First-principles data

When a (11-20)-oriented Co<sub>3</sub>Pd<sub>2</sub>Ni<sub>3</sub> surface (R3m) (3.8-Å-thick slab) is calculated with r²SCAN+rVV10, the density of states within about 0.2 eV of the Fermi energy is 0.878 states/eV per atom and the largest on-site spin moment is 2.196 μ_B. When Y<sub>6</sub>TaO<sub>12</sub> (R-3) is calculated with DFT-LDA, the density of states within about 0.4 eV of the Fermi energy is 0.564 states/eV per atom. When a (100)-oriented AuCu<sub>2</sub>In<sub>4</sub> surface (C2/m) (3.6-Å-thick slab) is calculated with HSE06 hybrid DFT, the electron work function is 3.87 eV. When Cs<sub>3</sub>Ag<sub>2</sub>Cl<sub>3</sub>Br<sub>2</sub> (I4/mmm) is calculated with HSE06 hybrid DFT, the heat of formation is -1.47 eV/atom.